crystal; system; functional; remark; ⟨σ_ion v⟩ for Maxwellian electrons at kT_e = 2 eV [m³/s]; ⟨σ_ion v⟩ for Maxwellian electrons at kT_e = 3 eV [m³/s]; ⟨σ_ion v⟩ for Maxwellian electrons at kT_e = 5 eV [m³/s]; ⟨σ_ion v⟩ for Maxwellian electrons at kT_e = 10 eV [m³/s]
gaseous SiH(NsBu2); name: (di-sec-butylamido)hydridosilicon; binary-encounter-Bethe (BEB) theory on G0W0 levels//ωB97X-D3(BJ); not checked against measurements; 9.8e-16; 7e-15; 4.3e-14; 2.1e-13